Calculated properties

## amorphous ZrO₂/amorphous Al₂O₃ heterostructure, Al atom (bonded to 5 O at 1.82 to 1.97 Å; 1.6 Å from the defect's centre; 0.1 Å into the amorphous ZrO2 from the interface) at an O vacancy (charge +1; spin moment 1 μB; 1.7 Å into the amorphous ZrO2 from the interface) in a stack
PBEsol ΔSCF on HSE06 geometries results
remark: atoms' shifts narrowly missed their lab check; one small model of the interface; includes a wider rearrangement of the stack; the carrier is trapped on other atoms nearby; the frozen core made Al's shifts 12% off in test molecules; includes this model's interface dipole
Al 2p core-level shift in the initial-state approximation, relative to the average for atoms inside the amorphous Al₂O₃ in the absence of the defect: 0.68 eV
Al 2p CLS, screening part (ref. mean line inside defect-free a-Al₂O₃): -0.34 eV